Computed values

* BSG (Si30B8O72, B:Si = 4:15), reaction Si-O + HCl → Si-Cl + H-O of one molecule with one Si-O bond, one site selected for a low-lying product, d(Si–O) = 1.63 Å, ∠Si–O–B = 137°, attacked Si with 4 O neighbors, leaving O with 1 B and 1 Si: r2SCAN+rVV10 (remark: this method missed its lab check on reaction energies; the glass is a bond-switching model) overall reaction energy from the free gas molecule and guest-free glass to the product (negative if downhill) -0.38 eV
* gaseous Mg(OH)(OtBu), name: (tert-butoxo)(hydroxo)magnesium: binary-encounter-Bethe (BEB) theory on G0W0 levels//ωB97X-D3(BJ) (remark: this method missed its lab check) maximum total electron-impact ionization cross section 18.5 Å²
* amorphous In-Zn oxide (In:Zn = 1:3), O atom (bonded to 4 Zn; 3.24 Å from the defect) at an O vacancy with one H 2.2 Å away (charge -1; as H on metal; the missing O was bonded to 1 In and 3 Zn; the metals nearest to the vacant site are Zn at 1.6 Å, In at 1.9 Å, Zn at 2.1 Å, Zn at 2.2 Å and Zn at 3.2 Å): LAK on r2SCAN geometries (remark: such values missed their lab check; a learned potential made the glass; the structure isn't a minimum in HSE06; it may ionize in a larger cell; metals trap two of the electrons, and in HSE06 such forms are almost never as stable as charge +1) ¹⁷O NMR quadrupolar coupling parameter C_Q -1.74 MHz
* bare Ni(111) surface, ordered monolayer of the sulfonic acid C4H10O3S (R-SO3H → RSO3* + ½ H2, R = butyl), areal density 4.81 nm⁻², 1-molecule supercell: BEEF-vdW on rev-vdW-DF2 geometries (remark: not checked against measurements) ΔE_rxn per molecule (vs uncoated surface + gas, negative if favourable) -0.89 eV, bare-substrate work function 5.27 eV